Computed values

When Ta3NbV2N3 [P1] is calculated with MS2 (remark: doubtful: it includes the strain energy of another functional's geometry), the energy of mixing from TaNbN and TaVN in the Cm structure is 14.17 meV/atom.